DFT results

Calculations on ordered In₀.₅Ga₀.₅P₀.₅Sb₀.₅ [P3m1] (shear strain of +4.5% between the [0001] and [11̄00] directions) with MACE-MPA-0 (machine-learned potential) (remark: without LO-TO splitting) yield a maximum zone-center phonon frequency (no LO-TO splitting) of 316 cm^-1.

With HSE06, we obtain for ordered Mg₀.₄Cd₀.₆S [Imm2] ((100) biaxial strain, ε = +1%) a calculated direct band gap of 2.687 eV.